[DFT (r2SCAN)] O2Sn in Pnma: calculated band gap = 1.72 eV [experimental value: O2Sn (phase not stated): band gap 3.6 eV (bulk, approximate)]